At the N12-SX level, a neutral As vacancy defect (VAs) (site 3 of 6) in monoclinic In$_4$Al$_3$As$_6$Sb (Cm) (42-atom host supercell) (remark: doubtful: the moment doesn't fit the electron count, so bands are partly filled on this k-mesh) shows a calculated gap between filled and empty levels of 0.000 eV, a net spin moment of the cell of 0.500 μB and a largest spin moment on one atom of 0.087 μB.